1. LaAlO3 [Imma], -2% biaxial strain in the (001) plane: DFT (PBEsol) (remark: doubtful) hole mass (harmonic mean over directions) 0.969 m_e
2. Li8HfO6 [R-3]: DFT (PBE) calculated smallest direct gap 5.802 eV
3. ordered Sn0.8Ge0.2SSe [P3m1], -1% [11-20] uniaxial strain: PBE+D3(BJ) calculated band gap 0.00 eV
4. calcite-type vanadium borate: SCAN largest spin moment on one atom 1.899 μB